Computed values

- a-InGaZnO4 (cooling rate 270 K/ps), O atom (bonded to 2 Ga and 1 Zn; to 2 Ga and 2 Zn without the defect; 2.62 Å from the defect) at an O vacancy holding one H (charge +1; as H on metal; the missing O was bonded to 1 In, 1 Ga and 1 Zn; nearest metals Ga at 1.8 Å, Zn at 1.9 Å, In at 2.2 Å, Zn at 3.2 Å and Ga at 3.2 Å): r2SCAN meta-GGA (remark: not checked against measurements; a learned potential made the glass; without the cell's charged background, about 0.2 eV higher per unit of positive charge; with the core hole its sign may differ) initial-state O 1s core-level shift (CLS) from the mean O binding energy in the defect-free film 0.67 eV, initial-state O 1s core-level shift (CLS) from the same atom's binding energy in the pristine structure 0.27 eV